According to PBEsol, trigonal LiCdCoF6 [No. 163] (no spin) has a theoretical electronic band gap of 1.11 eV.

According to LDA, rhombohedral Hf2Pb3C3Sn2 [No. 160] has a V/N of 20.3 Å^3/atom.

At the PBE level, a sheet of Sn3GeSe4 (remark: doubtful) shows a CBM depth below vacuum of 3.44 eV.

According to PBE, Pt2Si3 [P63/mmc] (+1.6% biaxial strain in the (0001) plane, other dimensions held) has a N(E) within ~0.2 eV of EF of 0.323 states/eV per atom, an energy difference ΔE with respect to the unstrained lattice of 9.204 meV per atom and an average of the two in-plane principal stresses (tension taken as positive) of 5.445 GPa.

According to PBE+D4, cubic NaSrIn3P4 [No. 215] (remark: doubtful) has a lowest optical phonon frequency at Γ (imaginary shown as negative) of 59.87 cm^-1.

According to PBEsol, cubic V2WTa [No. 225] has an incompressibility of 232 GPa.

At the r²SCAN level, tetragonal ZrNi4As2 [No. 136] (-2% biaxial strain in the (001) plane) shows a theoretical electronic band gap of 0.00 eV.

According to r²SCAN, orthorhombic Sc2InAl2N5 [No. 71] (+3% uniaxial strain along [100], other dimensions held) has a mean NN distance of 2.151 Å, a shortest Sc–neighbor distance in the first coordination shell of 2.159 Å and a longest Sc–neighbour distance in the first coordination sphere of 2.326 Å.

According to PBE, orthorhombic AuSn8Sb [No. 21] (+1.5% biaxial strain in the (001) plane) has a longest Au–neighbour distance in the first coordination sphere of 2.943 Å and a lattice strain Δd/d0 of the (001) planes of -1.591 %.

According to PBEsol, orthorhombic B4Al2P5As [No. 25] (remark: without LO-TO splitting) has a highest Γ-point phonon frequency of 725 cm^-1.

At the r²SCAN level, CrB4 [Pnnm] shows a formation enthalpy of -0.26 eV atom⁻¹.

At the optB88-vdW level, orthorhombic KScHf2O6 [No. 38] shows a theoretical electronic band gap of 3.42 eV.